HSE06+SOC run on cubic ZrIrBi (#216), conduction electrons finished: maximum PF/τ at 900 K with a Seebeck coefficient of at least 100 μV/K in magnitude = 7.2 ×10¹⁰ W/(m K² s)